DFT results

r2SCAN+rVV10 run on bare Ge(100), with buckled dimers (p(2×2)), SiH4 adsorbed, 1.28 nm² cell finished: d_min(H_molecule–Ge_surface) = 2.02 Å, largest relative Si–H bond length change (elongation) in the adsorbed molecule = 4 %